Computed values

With ωB97M-V//r²SCAN+rVV10, we obtain for the reaction Si-H* + MgCp2 → Si-Mg(C5H5)* + CpH (ligand exchange on a hydrogen-ended surface) on Si(100)-2×1 with both atoms of every dimer capped by a single H (A = 1.18 nm² per surface cell) (remark: not checked against measurements) an activation barrier relative to the adsorbed state of 1.67 eV, a TS energy vs. separated reactants of 1.07 eV, a reverse barrier from the adsorbed products of 0.90 eV and an overall kinetic barrier for reaction and desorption (largest cumulative climb between any state and a later one) of 1.67 eV.

Calculations on the reaction OH* + Hacac → acac* + H2O (Hacac = acetylacetone (enol)) on a-Ta2O5 (4.7 OH/nm²) (A = 1.27 nm² per cell) with ωB97M-V//r²SCAN+rVV10 (remark: r2SCAN+rVV10 missed its lab check on barriers; one patch of a glass that a learned potential made; the slab has a lower form) yield an activation energy from the adsorbed state of 0.39 eV and an apparent activation energy relative to the separated reactants of -1.05 eV.

Calculations on the etch step (*O)SiF3 + CH3F(g) → *OCH3 + SiF4(g) (CH3F breaking the last Si-O back bond; once the site has reacted with 2 HF) on amorphous SiO2 with 4.1 OH per nm² (at the Si that starts bonded to F at 1.56, F at 1.57, F at 1.57 and O at 1.60 Å, whose 1.60 Å bond breaks, 1.45 nm² cell) with rev-vdW-DF2//r²SCAN+rVV10 (remark: r2SCAN+rVV10 missed its lab check on barriers; one patch of a glass that a learned potential made; one site of one small amorphous model; the surface is metastable, as it has a lower form) yield an activation barrier relative to the adsorbed reactants of 2.08 eV, an ETS (relative to separated reactants) of 1.75 eV, a reverse barrier from the adsorbed products of 1.94 eV and an overall barrier height (greatest energy of any state above any preceding one, desorption steps included) of 2.08 eV.

With ωB97M-V//r²SCAN+rVV10, we obtain for the ligand transfer F* + AlH(CH3)2 → H* + AlF(CH3)2, which hands H to the added Al atom (originally bonded to 5 F) on α-AlF3(01-12) with one added AlF3 unit (1.92 nm² cell) (remark: r2SCAN+rVV10 missed its lab check on barriers; a lower path may exist; no saddle was found; the barrier may be largely the molecule's release from another site) an activation barrier relative to the adsorbed state of 2.15 eV.

With r²SCAN+rVV10, we obtain for the reaction O-H* + SiH3(nBu) → O-SiH2(nBu)* + H2 (SiH3(nBu) = butylsilane) on a-Al2O3 (7.2 OH/nm²) (A = 1.11 nm² per cell) (remark: this method missed its lab check on barriers; a higher saddle may lie on the way; includes a surface proton's move; one patch of a glass that a learned potential made; the slab has a lower form) an activation energy from the adsorbed state of 0.80 eV.

Calculations on the etch step SF6(g) → 2 F (each on 2 Cu) + SF4 (on 1 Cu), where the SF4 is held only through its F, with no bond from its S to the surface (SF6 breaking its S-F bond) on Cu (100) surface, no adsorbates (surface area of 1.01 nm² per cell) with RPBE//r²SCAN+rVV10 (remark: not checked against measurements; a structure isn't fully relaxed) yield an activation barrier relative to the adsorbed state of 0.38 eV, an ETS relative to the separated reactants of 0.57 eV, an activation energy of the reverse reaction of 2.27 eV and an overall barrier (largest rise from any state to a later one) of 0.57 eV.

Calculations on the reaction BH3(g) → BH2* + H* (dissociative adsorption) at the two atoms of one dimer (bare Ge and bare Ge) on clean Ge(001)-2×1, strained by −3.0% in its plane (2.41 nm² cell) with r²SCAN+rVV10 (remark: this method missed its lab check on barriers) yield an activation barrier relative to the adsorbed state of 0.13 eV and a TS energy vs. separated reactants of -1.31 eV.

With rev-vdW-DF2//r²SCAN+rVV10, we obtain for the reaction N-H* + SiH2(NEt2)2 → N-SiH(NEt2)2* + H2 (first ligand exchange) on β-Si3N4(0001) with 6.0 NH2 and 6.0 NH per nm² (1.50 nm² cell) (remark: r2SCAN+rVV10 missed its lab check on barriers) an energy barrier relative to the adsorbed reactants of 1.40 eV, an energy of the transition state with respect to the infinitely separated reactants of 0.78 eV, a reverse barrier from the adsorbed products of 1.71 eV and an overall kinetic barrier (largest E_later − E_earlier over all pairs of states, counting desorption) of 1.40 eV.